compound, space group, system, functional, remark, result
BiSF, P3m1, -, HSE12, -, theoretical E_g (direct) 2.416 eV
CaZnGe, P6₃/mmc, "(112̄0) surface plane, 6.4 Å film", vdW-DF3-opt1, -, E_vac − E_F 4.22 eV
In₂Ga₄As₃Sb₃, P31m, "S-on-As substitution, 1 in 9", r2SCAN, -, lattice constant a 7.423 Å; cell length c 6.981 Å; mean dopant-site bond length (CN = 4) 2.598 Å; change in cell volume per atom 0.481 %
Ti₂SiAsTe₂, -, nanosheet, PBEsol, -, E_vac − E_F 4.71 eV
K₂LiAs, Cmcm, "neutral As antisite on the Li site, 32-atom cell, from the pure elements", MACE-MPA-0 (machine-learned potential), doubtful, defect formation enthalpy ΔH_f 0.23 eV
CaMg₃Al₈, P3m1, "neutral Al vacancy defect (site 4 of 4), 36-atom cell, from the pure elements", SCAN+rVV10, doubtful: it includes the strain energy of another functional's geometry, defect formation enthalpy ΔH_f 0.62 eV
ordered Hf₀.₂₅Zr₀.₅Ti₀.₂₅N, P4mm, "(110) surface plane, 6.7 Å film", r2SCAN, -, surface formation energy 1.51 J/m2
Sc₄FeTe, C2/c, "(001) surface plane, 7.6 Å film", optPBE-vdW, -, average DOS within approximately ±0.2 eV of the Fermi level 1.099 states/eV per atom
Cs₂KCrBr₆, Fm3̄m, "(110) surface plane, 15.7 Å film", HSE06, -, mean nearest-neighbor separation 2.829 Å; slab thickness between the outermost nuclei 15.21 Å; separation of the closest pair of atoms 2.465 Å
Sr₅N₂Se₂, C2/m, -, r2SCAN-L, -, theoretical E_g 0.87 eV
ordered Sn₀.₅Si₀.₅C, R3m, -, PBEsol+D3(BJ), -, average DOS within approximately ±0.4 eV of the Fermi level 0.105 states/eV per atom
ZrCoGe, Pnma, -, WC, doubtful: it includes the strain energy of another functional's geometry, formation enthalpy -0.75 eV atom⁻¹
tetragonal VIr, -, "Nb-on-Ir substitution, 1 in 16", PBEsol, -, average DOS within approximately ±0.4 eV of the Fermi level 0.958 states/eV per atom
ScNi4As2, P42/mnm, "(001) surface, 7.4 Å film", HSE06, doubtful: it includes the strain energy of another functional's geometry, surface formation energy 1.71 J/m2
ScBi₂AlO₆, P2₁/c, "(010) surface plane, 8.4 Å film", r2SCAN, -, ionization potential 5.60 eV
VAu7Cu8, C2/m, far pair, r2SCAN, -, shortest V···V pair distance d_min 4.559 Å